Calculated properties

crystal; symmetry; case; method; remark; result
CH3C(CH2)OH on Al/Ru-terminated RuAl(110); -; -; detailed balance with unit sticking on r²SCAN+rVV10//rev-vdW-DF2; "the same calculation in rev-vdW-DF2 missed its lab check on binding energies; the slab's lower magnetic state isn't used"; "log10 of the desorption rate constant in s⁻¹ (200 °C) 1.4; log10 of the desorption rate constant in s⁻¹ (300 °C) 4.3; log10 of the desorption rate constant in s⁻¹ (400 °C) 6.3"
β-Si3N4(0001) with 6.0 NH2 and 6.0 NH per nm²; -; "band of the bend of CH bonded to two C (mixed with the C-C stretch of CH bonded to two C; the 4th highest in wavenumber of 9 such; one mode per cell) at the reacting site after the step N-H* + SiPh(OMe)3 → N-SiPh(OMe)2* + MeOH, 1.5 nm² cell"; r²SCAN+rVV10; "not checked against measurements; the product may have lower forms"; infrared intensity (per cell, field normal to the surface) 0.3 km/mol
O-precovered Ru(0001) (0.25 ML, hcp sites, 2×2); -; "C atom (in C2H6In; bonded to 3 H and In; one of 2 alike) of the adsorbed product of the step InMe3 → InMe2* + Me*, coverage 0.99 × 10¹⁴ cm⁻²"; r²SCAN+rVV10; the product may have lower forms; "bond length C-H 1.09 Å; bond length C-In 2.13 Å; height above the adsorbate-free surface's top heavy atom 2.7 Å"
free-standing (001) slab of monoclinic (P21/c) ZrO2 with 6 cation layers; -; p(2×1), clean surfaces, 1 substitutional Be at Zr sites with 1 O vacancy per 54 Å² cell, dopants in the surface cation layer; one-shot HSE06 on r²SCAN+rVV10 orbitals and geometries; not checked against measurements; solution energy (taking up wurtzite BeO and giving off monoclinic ZrO2) 0.655 eV per Be
the reactant complex of the gas-phase protolysis Nb((CH3)3CN)(N(CH3)2)3 + CH3OH → Nb((CH3)3CN)(N(CH3)2)2(CH3O) + HN(CH3)2; -; singlet; ωB97X-D3(BJ); -; "Nb-N distance (bond that the reaction breaks) 2.02 Å; Nb-N Mayer bond order (bond that the reaction breaks) 0.74; H-O distance (bond that the reaction breaks) 0.97 Å; H-O Mayer bond order (bond that the reaction breaks) 0.93; Nb-O distance (bond that the reaction forms) 3.79 Å; Nb-O Mayer bond order (bond that the reaction forms) 0.04"
Mg/W co-substituted anatase TiO2 with 1 Mg and 1 W on the Ti sublattice per 16 f.u.; -; zero-stress geometry, most favorable configuration found, SG Pmm2; HSE06 on r²SCAN+rVV10 geometries; not checked against measurements; calculated band gap 3.72 eV
(0001) surface of AlN, three quarters of its topmost aluminum atoms capped by OH and the remainder by H2O, following adsorption of 1.0 HF per square nanometer; -; A = 1.00 nm² per surface cell; RPBE//r²SCAN+rVV10; "a rebuilt layer, which a real surface needn't reach; the polar slab has an unscreened field; the starting surface has a lower form"; shift of the vacuum level from the unmodified surface (against the potential deep in the slab) 0.66 eV
amorphous oxide with a metal composition of In:Ga:Zn = 2:3:1; -; In atom (bonded to 5 O at 2.08 to 2.16 Å), melt-quench model no. 7, without defects; HSE06 on r²SCAN geometries; "such values missed their lab check, which had only other elements; a learned potential made the glass"; quadrupole coupling C_Q of ¹¹⁵In 306 MHz
addition channel of the gas-phase WOCl4 + HBr reaction leading to W(OH)BrCl4; -; -; transition-state theory with Eckart tunneling on PW6B95-D3(BJ)//ωB97X-D3(BJ); "not checked against measurements; may be far slower at low pressure"; "log10 of the rate constant in cm³ molecule⁻¹ s⁻¹ (100 °C, high-pressure limit) -24.7; log10 of the rate constant in cm³ molecule⁻¹ s⁻¹ (200 °C, high-pressure limit) -22.4; log10 of the rate constant in cm³ molecule⁻¹ s⁻¹ (300 °C, high-pressure limit) -20.8; log10 of the rate constant in cm³ molecule⁻¹ s⁻¹ (400 °C, high-pressure limit) -19.7"
amorphous oxide with a metal composition of In:Ga:Zn = 10:1:1; -; "O atom (bonded to 3 In and 1 Zn; 3.71 Å from the defect) at an O vacancy (charge 0; the missing O was bonded to 2 In and 1 Ga; nearest metals Ga at 1.5 Å, In at 1.6 Å, In at 2.3 Å, In at 3.2 Å and In at 3.5 Å)"; r2SCAN; "not checked against measurements; a learned potential made the glass; with the core hole its sign may differ"; "initial-state O 1s binding-energy shift (relative to its element's mean in the defect-free film) -0.18 eV; initial-state O 1s binding-energy shift (relative to the same atom without the defect) 0.07 eV"
α-cristobalite SiO2(101) with a single-silanol surface concentration of 4.9 × 10¹⁴ cm⁻²; -; "reaction O-Ge(OMe)3* + H2O → O-Ge(OH)(OMe)2* + MeOH (co-reactant's ligand exchange; following O-H* + Ge(OMe)4 → O-Ge(OMe)3* + MeOH; the grafted Ge is bonded to one O of the surface), lateral cell size 1.63 nm²"; rev-vdW-DF2//r²SCAN+rVV10; not checked against measurements; "adsorption energy before reaction (negative if bound) -0.72 eV; reaction energy (from the separated reactants to the separated products) 0.16 eV; reaction energy (from the separated reactants to the separated products, at the best site found) 0.06 eV; reaction energy (from the separated reactants to the adsorbed products, before desorption) -0.59 eV; desorption energy of the gaseous product 0.75 eV"
Ge(100)-(2×1), with one H on each dimer atom; -; "C atom (in CH3; bonded to 3 H, and to Ge of the surface) of the adsorbed product of the step Ge-H* + AlMe2(OiPr) → Ge-Me* + AlHMe(OiPr), coverage 0.78 per nm²"; HSE06 ΔSCF on r²SCAN+rVV10 geometries; the product may have lower forms; core-level C 1s binding energy (from the vacuum level of the adsorbate-free surface, calibrated to one measured line) 288.66 eV
aluminum fluoride (AlF3); -; lattice Al atom given an initial recoil energy, α-AlF3, 6 F neighbours, 176-atom supercell at 0 K, PKA direction [-0.28 1 -0.72 -0.28], 24° from the closest bond direction, impact parameter 0.8 Å with the F atom 1.6 Å ahead, single trajectory at E_PKA = 74 eV; PBEsol on r²SCAN geometries; not checked against measurements; energy stored in the relaxed damage 12.16 eV
amorphous In-Zn oxide (In:Zn = 1:2); -; O atom (neighbours Zn at 1.94 Å (which has 4 O), In at 2.06 Å (5 O), In at 2.10 Å (6 O)), defect-free, quenched sample 2, 1 eV broadening, energy scale calibrated to ZnO's measured peak; LAK with a full core hole on r²SCAN geometries; "not checked against measurements; a learned potential made the glass"; "peak cross-section of the O K-edge absorption (1st of 2 peaks) 0.83 Mb; peak cross-section of the O K-edge absorption (2nd of 2 peaks) 0.83 Mb"
the reaction SiH3CH3* → CH3* + SiH3* on Si-terminated TaSi2(10-12) precovered with 6.5 I per nm²; -; 1.53 nm² cell; harmonic transition-state theory on RPBE//rev-vdW-DF2; "the barrier may be far too high, as the path may not begin at the reactant's lowest pose; the surface itself rearranges; the search may have missed a lower arrangement of the layer; only an estimate, as no saddle converged"; log10 of the reaction probability per collision from the gas (300 °C, if the layer doesn't block it) -31.9
diamond:Ga (Fd-3m host, 1.56% Ga occupancy of the C sites, 2.8×10²¹ dopants per cm³); -; regularly spaced neutral dopants, constrained to the pristine r2SCAN cell, no SO coupling; HSE06 on r²SCAN geometries; "not checked against measurements; its carriers are neither clearly free nor bound"; "shift on doping of the lowest level into which the conduction band edge splits (minority spin) 0.055 eV; spectral weight of the lowest level into which the conduction band edge splits (minority spin) 46 %; shift on doping of the second-lowest level into which the conduction band edge splits (minority spin) 0.116 eV; spectral weight of the second-lowest level into which the conduction band edge splits (minority spin) 47 %"
amorphous Y2Si2O7; -; one triplet O2 molecule; rev-vdW-DF2 on r²SCAN+rVV10 geometries; "not checked against measurements; a learned potential made the glass; the search can miss sites where the gas takes an electron or reacts; in some cells a lower path may be missing, or what the saddle joins is unconfirmed, or the barrier is only a lower bound for its path, or the gas is partly an ion, which semilocal DFT favours, or some of the gas's spin passes to the glass, or one of the path's saddles is unconfirmed, so the barrier may be too low, or the top is approximate, as no saddle converged"; "barrier to permeation (highest point of the easiest path through the glass, relative to the free gas, median over 5 cells) 2.69 eV; barrier to diffusion (highest point of the easiest path through the glass, relative to the lowest site, median over 5 cells) 2.33 eV"
second intermediate in the aqueous cleavage of the Si-O bond of Si(OH)3-OB(OH)2 (a cluster model of borosilicate glass) by HF with HCl; -; "3 further explicit waters, etchant at 1 mol/L, its parts already together, associative path; at this point: adduct"; ωB97M-V/SMD//B3LYP-D4; -; "Si-O Wiberg bond order (bond to the leaving group) 0.34; intrinsic atomic orbital charge on the central Si 1.95 e; intrinsic atomic orbital charge on the leaving O -0.71 e; Si-F Wiberg bond order (new bond) 0.54"
zinc-blende gallium phosphide; F-43m; copper dopant on a gallium site (Cu_{Ga}), charge -1, spin 1/2, about C1 symmetry, nucleus: P with 1 Cu at 2.29 Å and 3 Ga at 2.33 to 2.36 Å, 2.29 Å from the atom with the most spin; r²SCAN on HSE06 geometries; the isotropic part lacks core polarization; "isotropic ³¹P hyperfine coupling a 104 MHz; axial ³¹P hyperfine coupling b (A∥ = a + 2b) 35.3 MHz"
surface reaction CHOH* → CH* + OH* on η2 CuAl(001) (Al/Cu termination, b < c < a setting); -; -; RPBE//rev-vdW-DF2; not checked against measurements; reaction energy (each species adsorbed separately) -1.45 eV
cubic Y2O3; Ia-3; Ca on Y's site next to Zr on Y's site, charge +1, spin 1/2, on the Y site with 6 O at a mean 2.28 Å and the Y site with 6 O at a mean 2.28 Å, about C1 symmetry, nucleus: O with 4 Y at 2.26 to 2.35 Å, 2.83 Å from the atom with the most spin; PBEsol on HSE06 geometries; -; "isotropic ¹⁷O hyperfine coupling a -4.98 MHz; axial ¹⁷O hyperfine coupling b (A∥ = a + 2b) -15.0 MHz; quadrupole coupling eQVzz/h of ¹⁷O -1.78 MHz; net spin on the atom (in its Voronoi cell) 0.100 electrons"
amorphous oxide with a metal composition of In:Ga:Zn = 5:1:6; -; "O atom (bonded to 3 In and 1 Zn; 3.24 Å from the defect) at an O vacancy with one H 3.2 Å away (charge -1; as H on metal; the missing O was bonded to 1 In, 1 Ga and 1 Zn; the metals nearest to the vacant site are In at 1.7 Å, In at 2.0 Å, In at 2.3 Å, Zn at 2.3 Å and Zn at 3.7 Å)"; LAK on r²SCAN geometries; "such values missed their lab check; a learned potential made the glass; the structure isn't a minimum in HSE06; metals trap two of the electrons, and in HSE06 such forms are almost never as stable as charge +1"; quadrupole coupling C_Q of ¹⁷O -2.18 MHz
(0001)-oriented wurtzite Ga0.67Sc0.33N between shorted (111)-oriented rhodium electrodes; -; 8 cation layers thick, ordered alloy with minority cations in zigzag chains, fcc Rh strained to match the film, abrupt interfaces, single domain; r²SCAN+rVV10; not checked against measurements; "out-of-plane zero-field polarization of the structure in the film's middle (counted from the layered hexagonal structure) 115.9 μC/cm²; electric displacement field in the film's middle 116.8 μC/cm²; out-of-plane strain in the film's middle (relative to the bulk at the same in-plane lattice) 0.1 %; mean out-of-plane polar cation-anion offset in the bulk 0.58 Å"
gaseous TeF3; -; name: tellurium trifluoride; G0W0@ωB97X-D3(BJ)//ωB97X-D3(BJ); not checked against measurements; "binding energy of occupied level 7 (counted from the highest, with levels of like energy grouped) 15.2 eV; binding energy of occupied level 8 (counted from the highest, with levels of like energy grouped) 16.0 eV; binding energy of occupied level 9 (counted from the highest, with levels of like energy grouped) 16.2 eV; binding energy of occupied level 10 (counted from the highest, with levels of like energy grouped) 16.9 eV; binding energy of occupied level 11 (counted from the highest, with levels of like energy grouped) 17.3 eV; binding energy of occupied level 12 (counted from the highest, with levels of like energy grouped) 21.7 eV"